Computed values

Calculations on tetragonal Ti-Nb-Ru compound TiNbRu2 in #123 with DFT (PBEsol) yield a cell length a of 3.056 angstrom, a length of lattice vector c of 6.310 angstrom, a ρ of 9.661 g/cm3, a mean nearest-neighbour distance of 2.651 angstrom, a minimum distance from Nb to its nearest neighbors of 2.728 angstrom and a longest Nb–neighbour distance in the first coordination sphere of 3.155 angstrom.
Calculations on tetragonal Ta-Nb compound TaNb in #129 (-2% equibiaxial strain in (001)) with DFT (PBE) yield a cell length a of 3.247 angstrom, a length of lattice vector c of 13.58 angstrom, a ρ of 12.70 g/cm3, a mean nearest-neighbour distance of 2.852 angstrom, a minimum distance from Ta to its nearest neighbors of 2.854 angstrom and a longest Ta–neighbour distance in the first coordination sphere of 2.864 angstrom.